{"compound": "freestanding 1L h-BN", "system": "one impact of a neutral 25 eV Ar atom, incident along the normal, aimed at a point 0.1 Å from the middle of the widest gap between the top atoms, on a line that passes 1.35 Å from N at the top and 1.38 Å from B at the top, slab at 0 K, depths below the host's highest atom, negative above it", "method": "r2SCAN molecular dynamics", "remark": "one trajectory, not a mean", "projectile kinetic energy at 75.9 fs [eV]": 1.29, "projectile kinetic energy at 100.5 fs [eV]": 1.35}
{"compound": "CoSi₂(111) (Si/Co/Si trilayer termination) + 3.6 Br/nm² (adsorbed on the bare surface)", "system": "1.10 nm² slab cell", "method": "r2SCAN+rVV10", "remark": "from a provisional projection", "average Co-Si back-bond ICOHP before surface modification (bonds that stay intact, surface Co that receives 1 added Br) [eV]": -2.06, "back-bond strength as mean ICOHP after modification, intact Co–Si bonds of surface Co bonded to 1 added Br [eV]": -1.86}
{"compound": "V_O–2H complex near the Al₂O₃/GaN(0001) interface", "system": "0.8 Å inside the a-Al₂O₃ layer, measured from interface 1 with the Ga-face (0001) of GaN", "method": "HSE06", "remark": "one site in one model; a metastable level; the passivant doesn't stay bonded at the defect; a nearby site is lower; a lower state of another sort isn't counted; this method missed its lab check", "defect transition level (+4/+3) above EV of GaN [eV]": 1.52}
{"compound": "a bilayer of ZrSSe (Se-Zr-S from the bottom) on GaSe in AbbA BaC stacking", "system": "sites lettered from the bottom, anions in capitals, strained to a common lattice", "method": "rev-vdW-DF2 with spin-orbit coupling", "remark": "not checked against measurements", "energy of the top of the valence band measured from the vacuum level on the upper side, at 0.14 of the distance from Γ to K [eV]": -5.848, "projected weight of the highest-energy valence band state on layer 1 from the bottom [%]": 82, "projected weight of the highest-energy valence band state on layer 2 from the bottom [%]": 18, "M-point conduction-band minimum (CBM) measured from the upper-surface vacuum level [eV]": -5.295, "share of the CBM partial charge density in layer 1 from the bottom [%]": 1, "share of the CBM partial charge density in layer 2 from the bottom [%]": 99}
{"compound": "Si₂CN₄ (silicon carbodiimide nitride)", "space_group": "Aea2, #41", "system": "Ag(Si)", "method": "r2SCAN with HSE06 band edges", "remark": "less sure for a partly filled d or f shell; an unsure finite-size correction; the host's gap may be too narrow", "(2-/3-) level relative to the valence band maximum [eV]": 3.79, "(2-/3-) level's depth below the conduction band minimum [eV]": 1.98}
{"compound": "bare Al(111)", "system": "ordered monolayer of the phosphonic acid C6H2F5O3P (R-PO(OH)2 → RPO3H* + ½ H2, R = pentafluorophenyl), 2.9 molecules per nm², 1 per cell", "method": "BEEF-vdW on rev-vdW-DF2 geometries", "remark": "this kind of calculation missed its lab check; such changes were mostly too negative; a thicker slab binds a little more weakly", "ΔΦ [eV]": -0.26}
{"compound": "(Sc, Nb) co-doped BaTiO₃ perovskite (1 Sc and 1 Nb on Ti sites per 8 f.u.)", "system": "most stable configuration found, fully relaxed, monoclinic Cm, pseudocubic a ≤ b ≤ c", "method": "PBEsol on r2SCAN+rVV10 geometries", "remark": "not checked against measurements", "mean Z*aa(Ba) [e]": 2.77, "⟨Z*bb⟩ of Ba [e]": 2.77, "mean Born effective charge Z*cc of Ba [e]": 2.82, "mean Z*aa(Ti) [e]": 6.18, "⟨Z*bb⟩ of Ti [e]": 6.18, "mean Born effective charge Z*cc of Ti [e]": 5.67}
{"compound": "2H-tungsten disulphide", "system": "(C(S)–V(S)) defect complex, 2H polytype, at the measured lattice, charge 0, C3v symmetry, local vibrational mode: the 2nd highest of 2", "method": "HSE06", "vibrational frequency in the harmonic approximation [cm⁻¹]": 562}